formula; system; theory; zero-point correction to the energy relative to the free gas (at the transition state for passing through) [eV]
one H2O molecule on free-standing graphene with a four-atom hole (one C and its three neighbours); -; r²SCAN+rVV10; 0.127
one H2S molecule on free-standing monolayer h-BN with a ten-atom hole (two fused rings) whose 8 rim atoms each carry one H; the relaxed defect's two sides differ, and one is called the upper; r²SCAN+rVV10; 0.049